According to r2SCAN, GaBNP (P3m1) has a V/N of 11.8 Å³ per atom.
According to HSE06, AlGaN2 (P3m1, trigonal) has a calculated band gap Eg of 4.23 eV.